Simulation summary

Compound, Space group, Case, Functional, Average outward displacement of the defect's nearest neighbors [Å], Maximum atomic displacement in the host lattice [Å]
hexagonal Mg3Pt3In2, "P6_3/mcm, no. 193", "neutral Mg(In) center, 32 atoms/cell", r²SCAN, -0.026, 0.049
trigonal MgY2S3, "P-3m1, no. 164", "neutral v(S) center (next to 3 Mg and 3 Y), 24 atoms/cell", r²SCAN, -0.046, 0.084
orthorhombic Ca3MnN3, "Cmcm, no. 63", "neutral v(N) center (6-fold site), 56 atoms/cell", r²SCAN, 0.178, 0.178
rhombohedral KNaHg2Br6, "R-3, no. 148", "neutral v(Hg) center, 40 atoms/cell", r²SCAN, 0.184, 0.528